{"formula": "amorphous Sn46Ga35Zn19 oxide", "xc": "r²SCAN+rVV10", "remark": "a learned potential made the glass", "density [g/cm³]": 6.074, "Young's modulus [GPa]": 129, "mean coordination of the cations": 5.21, "mean bond length [Å]": 2.004, "formation energy [eV/atom]": -1.81}
{"formula": "a-As₂₀Ge₁₇Se₅₇Te₆", "xc": "r²SCAN+rVV10", "remark": "a learned potential made the glass", "density [g/cm³]": 4.382, "Young's modulus [GPa]": 15.8, "mean coordination": 2.54, "mean bond length [Å]": 2.424, "formation energy [eV/atom]": -0.106}